First-principles data

PBE+D3(BJ) predicts that wurtzite CdS (P6_3mc) (sheared by +2.25% between the [11-20] and [0001] axes) has a hole effective mass (harmonic mean over directions) of 0.336 mₑ, a strain-induced change in total energy of 0.544 meV/atom and a shear stress σ_s of 0.301 GPa. Experimentally, unstrained CdS (P63mc) has a hole mass of 0.8 m_e (density-of-states).
RPBE predicts that GaPSe4 (I-4) (-3.6% biaxial strain in the (001) plane, other dimensions held) has a hole effective mass (harmonic mean over directions) of 0.786 mₑ, a strain-induced change in total energy of 7.463 meV/atom and a direction-averaged in-plane stress σ_ip (positive for tension) of -1.076 GPa.
PBEsol predicts that ordered Hf1.5Ti1.5N2O3 (Cm) has a hole effective mass (harmonic mean over directions) of 1.532 mₑ.
r²SCAN+rVV10+SOC predicts that Ga2AlN3 (Imm2) (ε_[010] = +1%, uniaxial) has a hole effective mass (harmonic mean over directions) of 0.574 mₑ, a strain-induced change in total energy of 1.037 meV/atom and a σ (uniaxial, tension positive) of 3.012 GPa.
LDA predicts that Ga3BP4 (R3m) has a hole effective mass (harmonic mean over directions) of 0.224 mₑ.
PBEsol predicts that BaZn2PAs (P3m1) has a hole effective mass (harmonic mean over directions) of 0.173 mₑ.
LDA predicts that Ta2O5 (Pmm2) (biaxially strained by -1.6% in the (001) plane) has a hole effective mass (harmonic mean over directions) of 1.935 mₑ, a strain-induced change in total energy of 8.291 meV/atom and a direction-averaged in-plane stress σ_ip (positive for tension) of -6.492 GPa.
PBE+D3 gives β-NaS ((11-20)-plane biaxial strain: +3%, cell clamped out of plane) (remark: doubtful) a hole effective mass (harmonic mean over directions) of 0.975 mₑ.
PBEsol gives GeSi5C6 (P3m1) (constrained to the SnSi5C6 lattice) a hole effective mass (harmonic mean over directions) of 0.583 mₑ.
GLLB-SC predicts that K3NaS2O8 (P-3m1) (at 2.5 GPa) (remark: doubtful) has a hole effective mass (harmonic mean over directions) of 5.486 mₑ.
LDA gives TiCl4 (P2/c) (remark: doubtful) a hole effective mass (harmonic mean over directions) of 1.253 mₑ.
LDA predicts that Sc2Ge2S5 (P-3m1) has a hole effective mass (harmonic mean over directions) of 0.398 mₑ, a modulus of rigidity (Hill average) of 30.65 GPa, a Hill Young's modulus E_H of 77.39 GPa, a stiffness matrix element C11 of 128.9 GPa and a stiffness matrix element C12 of 34.75 GPa.
revPBE gives Pb3CdS4 (Pmmm) (remark: doubtful: the gap is so narrow that the bands may be inverted) a hole effective mass (harmonic mean over directions) of 0.138 mₑ.
LDA predicts that GaAl3N4 (Pm) (+2% biaxial strain in the (010) plane) has a hole effective mass (harmonic mean over directions) of 0.642 mₑ.
PBE predicts that ordered NaTa0.5Nb0.5O3 (P4/m) (remark: doubtful) has a hole effective mass (harmonic mean over directions) of 1.768 mₑ.
GFN1-xTB (tight binding) gives WMoS3Se (P3m1) (+2.4% biaxial strain in the (0001) plane, other dimensions held) (remark: doubtful: it relaxed to a cell whose proportions differ from the given one's by over 8%) a hole effective mass (harmonic mean over directions) of 0.617 mₑ, a strain-induced change in total energy of 12.67 meV/atom and a direction-averaged in-plane stress σ_ip (positive for tension) of 4.564 GPa.
PW91 predicts that Pb2AlTaO6 (Fm-3m) has a hole effective mass (harmonic mean over directions) of 0.449 mₑ.
PBE predicts that Ca2TiSnO6 (Pmm2) (at 4 GPa) (remark: doubtful) has a hole effective mass (harmonic mean over directions) of 1.536 mₑ.
GLLB-SC gives ordered CsGeBr1.5I1.5 (Cm) ((001)-plane biaxial strain: -3.6%, cell clamped out of plane) (remark: doubtful: the gap is so narrow that the bands may be inverted) a hole effective mass (harmonic mean over directions) of 0.089 mₑ.
PBE predicts that PbGe2SiS5 (Cm) (on the lattice of PbGe2SiSe5) has a hole effective mass (harmonic mean over directions) of 0.633 mₑ.
LDA predicts that ordered AlTe0.5Se0.25S0.25 (P3m1) has a hole effective mass (harmonic mean over directions) of 0.334 mₑ.
BLYP predicts that ordered KBr0.5I0.5 (P4/mmm) has a hole effective mass (harmonic mean over directions) of 1.291 mₑ, a modulus of rigidity (Hill average) of 6.32 GPa, a Hill Young's modulus E_H of 16.09 GPa, a stiffness matrix element C11 of 19.81 GPa and a stiffness matrix element C12 of 10.46 GPa.
r2SCAN gives SiO2 (P6422) (remark: doubtful) a hole effective mass (harmonic mean over directions) of 2.960 mₑ.
PBE predicts that CePbAl2O6 (R32) (biaxially strained by -3.6% in the (0001) plane) has a hole effective mass (harmonic mean over directions) of 1.608 mₑ and a direction-averaged in-plane stress σ_ip (positive for tension) of -16.47 GPa.
PBE predicts that ScTaO4 (P-4m2) has a hole effective mass (harmonic mean over directions) of 1.329 mₑ.
LAK gives YAlO3 (Imma) (+1.5% uniaxial strain along [001], other dimensions held) a hole effective mass (harmonic mean over directions) of 1.024 mₑ.
TPSS gives Cd3SSeTe (Imm2) a hole effective mass (harmonic mean over directions) of 0.207 mₑ.
PBE predicts that ordered Sc0.5In0.5N (P4/mmm) (remark: doubtful) has a hole effective mass (harmonic mean over directions) of 0.525 mₑ.
PBE predicts that ordered TlCl0.8I0.2 (P4/mmm) has a hole effective mass (harmonic mean over directions) of 0.775 mₑ.
rev-vdW-DF2 gives LiInHf2O6 (Pmm2) (external pressure of 12 GPa) a hole effective mass (harmonic mean over directions) of 1.796 mₑ.
PW91 predicts that Cs4BiTaCl12 (R-3m) (+1% biaxial strain in the (0001) plane, other dimensions held) has a hole effective mass (harmonic mean over directions) of 3.570 mₑ.
revPBE+D3(BJ) predicts that chalcopyrite CuAlS2 (I-42d) has a hole effective mass (harmonic mean over directions) of 0.741 mₑ. Experimentally, it has a hole mass of 1.1 m_e (single crystal, heavy holes, topmost valence band V1, from exciton translation mass 1.0-1.3, exciton reflectivity analysis).